First-principles data

the electron-impact appearance of HfCl3⁺ from gaseous HfCl3(hmds), with neutral hmds and 2 e⁻ as co-products (hmds: bis(trimethylsilyl)amido) was studied in ωB97M-V//ωB97X-D3(BJ) (remark: not checked against measurements), where its thermochemical threshold energy at 0 K equals 12.84 eV.

acac* + N2H4* → Hacac* + NH2NH* on Pt(111) (Hacac: acetylacetone (enol), acac: acetylacetonate) was studied in rev-vdW-DF2, where its N-H distance in the transition state (breaking bond) equals 1.25 Å, its O-H distance in the transition state (forming bond) equals 1.25 Å, its magnitude of the transition state's imaginary frequency (rigid slab) equals 941 cm-1, its net Bader charge on the adsorbate in the transition state equals -0.02 e and its zero-point correction to the forward barrier equals -0.12 eV.

diffusion of the O self-interstitial along the (120) twin boundary in monoclinic HfO2 (defect charge -2) was studied in DFT (r2SCAN) (remark: this method missed its lab check; no finite-size charge correction; may depend on the cell's width), where its migration barrier (in the plane, perpendicular to [001]) equals 1.37 eV and its migration barrier in the easiest direction minus the bulk's equals 0.07 eV.

an In atom inserted into amorphous La2Si2O7 (charge state 0, averaged over the lowest-energy site in each cell) was studied in DFT (r2SCAN) (remark: not checked against measurements; a learned potential made the glass), where its solution energy (against bulk In) equals 2.09 eV and its solution energy (against a free In atom) equals -0.31 eV.

Within RPBE, Ni substituting for Al at the coincidence interface of Al3Sc(111) with Ti(0001) (one solute atom per 0.87 nm², matched at 1:4 surface cells, rotated by 0°, Ti strained by -1.6% and -1.6%) (remark: not checked against measurements; an idealized interface, with no sites tried inside the Ti) is found to have a segregation energy from a substitutional site in bulk Al3Sc (negative if bound) (most stable site) of 0.31 eV.

An In atom (with a share of the trapped electrons; neighbours O at 2.08, 2.11 and 2.18 Å; nearest metal In at 2.96 Å; 1.5 Å from the defect) at an O vacancy (charge 0; the missing O was bonded to 3 In; nearest metals In at 1.5 Å, In at 2.2 Å, In at 2.6 Å, In at 3.5 Å and Zn at 3.5 Å) in amorphous In-Ga-Zn-O (In:Ga:Zn = 5:1:6) was studied in LAK ΔSCF on r²SCAN geometries (remark: not checked against measurements; a learned potential made the glass; includes a lasting rearrangement of the glass), where its core-level In 3d binding-energy shift (relative to its element's mean in the defect-free film) equals -0.24 eV.

Within HSE06 on r²SCAN geometries, an O atom (bonded to 3 In and 1 Ga; 3.99 Å from the defect) at an O vacancy (charge 0; the missing O was bonded to 4 In; nearest metals In at 1.6 Å, In at 2.2 Å, In at 2.2 Å, In at 2.6 Å and In at 3.6 Å) in amorphous In-Ga oxide (In:Ga = 2:1) (remark: such values missed their lab check; a learned potential made the glass) is found to have a quadrupole coupling C_Q of ¹⁷O of -0.95 MHz.

The reaction O-AlEt2* + H2O → O-AlEt(OH)* + C2H6 (co-reactant's ligand exchange; following O-H* + AlEt3 → O-AlEt2* + C2H6; the grafted Al is bonded to two O of the surface) on hydroxylated m-ZrO2(-111) surface with 4.5 nm⁻² of bridging OH (simulation box cross-sectional area: 1.33 nm2) was studied in r²SCAN+rVV10, where its highest occupied level of the slab (before the step, relative to vacuum) equals -6.01 eV, its lowest unoccupied level of the slab (before the step, relative to vacuum) equals -2.36 eV and its change in the cell's outward dipole (at the transition state, from the surface before the step) equals 0.02 e Å.

Within r²SCAN+rVV10, the reaction N-AlMe2* + NH2 → N-AlMe(CH2)* + NH3 (hydrogen abstraction by a radical; following N-H* + AlMe3 → N-AlMe2* + CH4; the grafted Al is bonded to one N and one NH2 of the surface) on NH2/H-terminated AlN(10-10) (one NH2 per surface Al, one H per surface N) (simulation box cross-sectional area: 0.93 nm2) is found to have a zero-point correction to the activation barrier (from the adsorbed state) of -0.10 eV and a zero-point correction to the adsorption energy before reaction of 0.08 eV.

the surface step AlH(N(CH3)3)* → AlH* + N(CH3)3* on the Al/Ru-terminated RuAl(110) surface was studied in rev-vdW-DF2 (remark: this method missed its lab check), where its activation barrier from the adsorbed reactant equals 1.07 eV.

Within RPBE on r²SCAN geometries, Mn diffusion by exchange with a vacancy in ScAl (Pm-3m) (replacing aluminum, with an aluminum-site vacancy as its partner) is found to have a magnetic moment of Mn (at the transition state) of 2.87 μB.

CH3NCH* → CH2NCH* + H* on η2-CuAl(001) (Al/Cu-terminated, axis convention b < c < a) was studied in harmonic transition-state theory on RPBE//rev-vdW-DF2 (remark: the barrier may be too low, as DFT didn't follow the whole path), where its log10 of the forward rate constant in s⁻¹ (200 °C) equals -0.2, its log10 of the forward rate constant in s⁻¹ (300 °C) equals 2.0, its log10 of the forward rate constant in s⁻¹ (400 °C) equals 3.5 and its log10 of the backward rate constant in s⁻¹ (300 °C, per site at unit coverages) equals 6.7.

InAs (F-43m) with Hg on 1.56% of the In sites (2.8×10²⁰ cm⁻³) (periodic array of neutral dopants, at the undoped r2SCAN+rVV10 lattice, no spin-orbit coupling) was studied in DFT (r2SCAN) (remark: not checked against measurements), where its band velocity relative to the undoped band's (corrected for the array's band folding, at the Fermi surface) equals 0.96, its spectral weight kept by the unfolded band (at the Fermi surface) equals 89 %, its share of the band on Hg (at the Fermi surface) equals 3.0 % and its share of the band on the replaced atom before doping (at the Fermi surface) equals 0.4 %.

Within rev-vdW-DF2, the band of the O-H stretch of OH bonded to Si (one mode per cell) at the reacting site after the step Zr-O-H* + HfCl4 → Zr-O-HfCl3* + HCl (earlier: ZrCl4 binds at O-H and loses Cl as HCl, then H2O replaces the grafted group's Cl with OH, releasing HCl (three times)) on α-cristobalite SiO2(101) with a single-silanol density of 4.9 nm⁻² (computational cell 1.6 nm² in area) (remark: such values missed their lab check in r2SCAN+rVV10; the product may have lower forms) is found to have a harmonic wavenumber of 3662 cm-1.

Mn on Ge's site in rutile GeO2 (P42/mnm) (charge -1, spin 2, about D2h symmetry, nucleus: O with 2 Ge at 1.85 to 1.87 Å and 1 Mn at 1.92 Å, 1.92 Å from the atom with the most spin, mean of 4 alike) was studied in r²SCAN on HSE06 geometries, where its quadrupole coupling eQVzz/h of ¹⁷O equals 7.04 MHz and its net spin on the atom (in its Voronoi cell) equals 0.023 electrons.

Within TASK on r²SCAN geometries, V-doped SiGe (F-43m, 7.3×10²⁰ cm⁻³, 3.12% of Si sites substituted) (non-SOC calculation, ordered alloy host at its undoped r2SCAN lattice constants, periodic neutral impurity array) (remark: not checked against measurements) is found to have a mean energy of the majority-spin V d level in the conduction band (above the valence band edge) of 1.34 eV, a bottom of the majority-spin V d level in the conduction band (above the valence band edge) of 1.06 eV, a top of the majority-spin V d level in the conduction band (above the valence band edge) of 1.73 eV, a filling of the majority-spin V d level in the conduction band of 0.0 % and a share on V of the majority-spin V d level in the conduction band of 54 %.

Zr(CH3C(CH2)CH3)F3 adsorbed on Al-terminated D023-ZrAl3(110) was studied in rev-vdW-DF2, where its shortest bond from adsorbate Zr to surface Al equals 2.87 Å, its shortest bond from adsorbate Zr to surface Zr equals 3.11 Å, its shortest bond from adsorbate C to surface Al equals 2.17 Å, its shortest bond from adsorbate F to surface Al equals 1.86 Å, its longest Zr-C bond length within the adsorbate equals 2.51 Å and its longest C-C bond length within the adsorbate equals 1.52 Å.

Within rev-vdW-DF2, CCHCHCHC* dissociation into CHCHC* + CHC* on ScSi(010) with a mixed Sc/Si termination (c < a < b) (remark: a much lower path may exist) is found to have a C-C distance in the transition state (breaking bond) of 1.95 Å, a magnitude of the transition state's imaginary frequency (rigid slab) of 289 cm-1, a net Bader charge on the adsorbate in the transition state of -3.60 e and a zero-point correction to the forward barrier of -0.13 eV.

Within DFT (r2SCAN), substitutional Ru on Al sites at the Al3Sc(111)/O-terminated α-quartz SiO2(0001) coincidence interface (solute replacing Al, d = 2.8 Å from the interface plane, solute density 1/0.87 nm⁻², coincidence cell 3:4, twist 30°, ε(SiO2) = 1.7%, 1.7%) (remark: not checked against measurements; an idealized interface, with no sites tried inside the SiO2; the partner has distorted; a lower structure may exist) is found to have a segregation energy from a substitutional site in bulk Al3Sc (negative if bound) of -0.09 eV.

F at the N position complexed with Fe at the Ga position in gallium(III) nitride (lowest-energy configuration for each charge state) was studied in DD-r²SCAN (remark: not checked against measurements), where its lowest principal value of the elastic dipole (positive if it expands the crystal) (charge +2, Fermi level at the valence band top) equals 4.3 eV, its middle principal value of the elastic dipole (positive if it expands the crystal) (charge +2, Fermi level at the valence band top) equals 11.4 eV and its highest principal value of the elastic dipole (positive if it expands the crystal) (charge +2, Fermi level at the valence band top) equals 11.8 eV.

Within G0W0@ωB97X-D3(BJ)//ωB97X-D3(BJ), gaseous Ti(OMe)4(NHMe2) (name: (dimethylamine)tetramethoxotitanium) (remark: not checked against measurements) is found to have a binding energy of occupied level 1 (counted from the highest, with levels of like energy grouped) of 9.5 eV, a binding energy of occupied level 2 (counted from the highest, with levels of like energy grouped) of 9.8 eV, a binding energy of occupied level 3 (counted from the highest, with levels of like energy grouped) of 10.1 eV, a binding energy of occupied level 4 (counted from the highest, with levels of like energy grouped) of 10.4 eV, a binding energy of occupied level 5 (counted from the highest, with levels of like energy grouped) of 10.7 eV and a binding energy of occupied level 6 (counted from the highest, with levels of like energy grouped) of 11.0 eV.

Within BEEF-vdW on rescaled rev-vdW-DF2 geometries, subsurface interstitial O under the W(100) surface (1.2 O atoms/nm², most stable site 2.15 to 4.3 Å deep) (remark: the same calculation in rev-vdW-DF2 missed its lab check on pure metals) is found to have an absorption energy (O taken from gaseous H2O minus H2, negative if exothermic) of 3.04 eV and an energy relative to O on the surface of 4.79 eV.

Within DFT (r2SCAN), Mo at the coincidence interface of Cu(111) with N-terminated wurtzite AlN(000-1) (substituting for Cu 0.7 Å from the interface plane, one solute atom per 0.72 nm², matched at 13:9 surface cells, rotated by 13.9°, AlN strained by -2.2% and -2.2%) (remark: not checked against measurements; an idealized interface, with no sites tried inside the AlN; the cell's two interfaces act on each other across the thin layer) is found to have a segregation energy from a substitutional site in bulk Cu (negative if bound) of -0.72 eV.

Within BEEF-vdW + harmonic transition-state theory on rescaled rev-vdW-DF2 geometries and vibrations, inward diffusion of F at the Si-terminated IrSi(011) surface (axes b < a < c, 1.3 F atoms/nm², from its most stable site on the surface to that up to 2.15 Å deep) (remark: not checked against measurements; the saddle leads to a state with a displaced host atom) is found to have a log10 of the rate constant in s⁻¹ (200 °C) of -48.1, a log10 of the rate constant in s⁻¹ (300 °C) of -37.5 and a log10 of the rate constant in s⁻¹ (400 °C) of -30.1.

phosphorus in-diffusion at the stepped Ir(211) surface (P coverage 1.4 × 10¹⁴ cm⁻², on-surface → subsurface (to 2.15 Å depth), lowest-energy site for each) was studied in RPBE on rescaled rev-vdW-DF2 geometries (remark: not checked against measurements; the saddle leads to a state with a displaced host atom), where its overall barrier (without zero-point energy) equals 2.62 eV.

An O atom (bonded to C, and to Al of the surface) of intact adsorbed HCOOH on bare Al(111) slab (surface coverage 0.91 nm⁻²) was studied in PBEsol ΔSCF on r²SCAN+rVV10 geometries (remark: its lab check passed, but had no case like this), where its core-level O 1s binding energy (from the Fermi level, calibrated to one measured line) equals 531.28 eV.

Within B3LYP-D4/C-PCM, the aqueous oxidation of the Si-Ge bond of Si(OH)3-GeH3 (a cluster model of SiGe) by H2SO5 (3 further explicit waters, etchant at 1 mol/L, its parts already together, multistep oxidation) (remark: this method missed its lab check; ωB97M-V's barriers for Ge and SiGe are far above those from measured etch rates) is found to have a Gibbs energy rise at 25 °C (between the two points that set ωB97M-V's barrier) of 66.6 kJ/mol.

Within HSE06 ΔSCF, a Hf atom (bonded to 7 O at 2.00 to 2.80 Å; 4.0 Å from the defect's centre; 1.5 Å into the monoclinic HfO2 from the interface) at an O vacancy with added N (charge +3; 0.6 Å into the amorphous SiO2 from the interface) in a stack of monoclinic HfO2(001) film on an amorphous SiO2 substrate (remark: atoms' shifts narrowly missed their lab check; one small model of the interface; includes a wider rearrangement of the stack; atoms move off their sites; the atoms were relaxed in a higher electronic state; the frozen core made Hf's shifts 21% too large in test molecules) is found to have a core-level Hf 4f binding-energy shift (relative to the same atom without the defect) of 0.94 eV.

Within DD-PBE0, an O vacancy holding one H in amorphous In-Al-Zn oxide (In:Al:Zn = 3:1:2) (remark: a learned potential made the glass; not checked against measurements; in r2SCAN it would probably ionise first at some sites) is found to have a standard deviation over sites of the lowest single-hop barrier (charge +1, H moves among the metals) of 0.58 eV and a standard deviation over sites of the lowest single-hop barrier (charge +1, from H on metal to a hydroxyl) of 0.41 eV.

Within rev-vdW-DF2, the reaction RhCp(CO)2* → Rh(cyclo[CCHCHCHCH])(CO)2* + H* on Rh(211) precovered with 7.9 NH per nm² (slab area 1.78 × 10⁻¹⁴ cm² per cell) (remark: this method missed its lab check on clean surfaces' barriers; an adsorbate's ring lies on the surface, and has nearly left its metal; the barrier may be too low, as DFT didn't follow the whole path; DFT didn't follow the whole path; the saddle is mainly another motion than the bond's breaking) is found to have an activation barrier from the adsorbed reactant of 0.93 eV.

Ru substituting for Si at an undissociated screw dislocation in elemental silicon (Fd-3m) (Burgers vector 1/2⟨110⟩, line along ⟨110⟩, core structure: glide set, reconstructed with a double period, one defect per 15.4 Å of line) was studied in DFT (r2SCAN), where its distance from Ru to its nearest atom (at the core, charge 0) equals 2.33 Å, its Löwdin charge of Ru (at the core, charge 0) equals 0.12 e, its distance of its best site from the core's centre (charge 0) equals 3.4 Å and its excess Voronoi volume of its best site in the clean core (charge 0) equals 1.9 %.

Within HISS, Cl on O's site in amorphous In-Ga-Zn oxide (In:Ga:Zn = 1:2:1) (mean over sites) (remark: a learned potential made the glass; not checked against measurements; a lower hop is often missed; one hop doesn't show how mobile it is) is found to have a lowest single-hop barrier (charge +1, Cl moves to another place) of 2.24 eV.